tetragonal Mg2HfZrAu4 in P4/mmm, lattice fixed to that of Mg2HfZrRh4 by SCAN => density of states within about 0.2 eV of the Fermi level 0.405 states/eV per atom